Calculated properties

Fe2MnGa (Immm) by r2SCAN meta-GGA (remark: the magnetic order is undecided) -> magnetic moment per atom 2.11 μB per atom
Ni2Pd13 (P-1) by r2SCAN meta-GGA -> cell volume per atom 14.5 Å³/atom
Co2TaAl (Fm-3m) by r2SCAN meta-GGA -> formation energy -0.50 eV atom⁻¹
ScSbTe3 (R3m) by HSE06 hybrid DFT -> computed Eg^dir 1.13 eV
LiGeCl3 (R3c) by r2SCAN+rVV10 -> density 2.57 g cm⁻³, ΔE vs. competing phases 23 meV atom⁻¹, cohesive energy Ec 3.33 eV atom⁻¹
Li2Ni3Zn4 (P-3m1) by r2SCAN meta-GGA -> cell volume per atom 11.8 Å³/atom
Li2AgAsS4 (I-42m) by r2SCAN meta-GGA -> cell volume per atom 20.8 Å³/atom
ZrTi2S (Cmc21) by r2SCAN meta-GGA -> formation energy -0.82 eV atom⁻¹
Sc2GeSe (I41/amd) by r2SCAN meta-GGA -> incompressibility 82 GPa
Tl2B2Se7 (C2/c) by G0W0 with the Wannier-Mott model (from r2SCAN) (remark: estimated for the indirect exciton, with the direct one at 2.44 eV, and with the binding by the Wannier-Mott model) -> computed optical gap E_opt from G_0W_0 plus the Bethe-Salpeter equation 2.35 eV
zinc blende AlN by r2SCAN meta-GGA -> density 3.26 g cm⁻³, ΔE vs. competing phases 24 meV atom⁻¹, cohesive energy Ec 5.80 eV atom⁻¹ [experiment: AlN (P63mc): density = 3.3 g/cm³ (ceramic, 99% purity), cohesive energy = 5.76 eV per atom (heats of formation)]
SiPN3 (P21) by HSE06 hybrid DFT -> computed Eg^dir 5.93 eV
chalcopyrite BeSiP2 by r2SCAN meta-GGA -> incompressibility 100 GPa
SrLa2Se4 (I-42d) by G0W0 with spin-orbit coupling -> computed energy band gap 3.08 eV
ZrTi2N (C2/m) by the RPA on formation and cohesion (on r2SCAN's orbitals) (remark: from hcp Zr and hcp Ti) -> formation energy E_f at the RPA level -0.94 eV atom⁻¹
Fe23O25 (P-1) by r2SCAN+U -> formation energy -1.46 eV atom⁻¹